{"formula": "Ba", "sg": "Cmcm, #63", "xc": "LDA", "near-Fermi-level density of states (DOS, window half-width ≈ 0.2 eV) [states/eV per atom]": 1.410, "mean Fermi velocity ⟨v_F⟩ [10⁵ m/s]": 3.191}
{"formula": "MnIrTe₄", "sg": "P2/m, #10", "xc": "rVV10", "near-Fermi-level density of states (DOS, window half-width ≈ 0.2 eV) [states/eV per atom]": 0.481, "electron spin polarization in an energy window around E_F [%]": 1.25, "G_H [GPa]": 19.14, "E_VRH [GPa]": 50.37, "largest local spin magnetic moment μ_spin [Bohr magnetons]": 3.171, "Poisson's ratio (Voigt–Reuss–Hill average)": 0.316}
{"formula": "NbNi2", "sg": "Cmcm", "case": "-0.8% biaxial strain in the (001) plane", "xc": "rMGGAC", "remark": "doubtful: the run may have ended in a false, metastable or unconverged electronic or spin state", "near-Fermi-level density of states (DOS, window half-width ≈ 0.2 eV) [states/eV per atom]": 0.571}
{"formula": "Hf₄N₃O", "sg": "Cmmm, #65", "xc": "HSE03+SOC", "near-Fermi-level density of states (DOS, window half-width ≈ 0.2 eV) [states/eV per atom]": 0.297}